Simulation summary

formula, symmetry, system, theory, result
silver tantalum niobium oxide (Ag2TaNbO6), "R3, #146", -, SevenNet-l3i5 (machine-learned potential), volume 12.7 Å³ per atom
Ag2MnV3O10, Pm, -, r²SCAN, largest spin moment on one atom 3.500 μB
Cd4Sn3Pb, I-42m, on the lattice of In4Sn3Pb, r2SCAN+SOC, density of states within about 0.2 eV of the Fermi level 0.567 states/eV per atom
Al2AsP, "R3m, #160", (0001)-plane biaxial strain: -2.4%, PET-MAD-S 1.6 (machine-learned potential), volume 20.9 Å³ per atom